DFT results

With DFT (r2SCAN), we obtain for In on La's site in hexagonal La2O3 (P-3m1) (remark: this charge state isn't settled) a distance from the In atom to its nearest neighbour, O (charge +3) of 2.22 Å and a displacement of the In atom from the lattice site (charge +3) of 0.49 Å.